formula, space group, case, theory, remark, Sc 2p BE shift referenced to the same crystallographic site in the pristine host [eV], Sc 2p XPS chemical shift vs. the mean of all scandium sites in the defect-free crystal [eV]
cubic O₃Sc₂, "Ia3̄, #206", "oxygen–scandium divacancy (V_{O}–V_{Sc}), charge -1, on the Sc site with 6 O at 2.08 to 2.16 Å, atom: Sc with 5 O at 1.97 to 2.13 Å, 2.3 Å from the defect", HSE06 ΔSCF on r2SCAN geometries, "such values missed their lab check, which had only other elements", -0.39, -0.42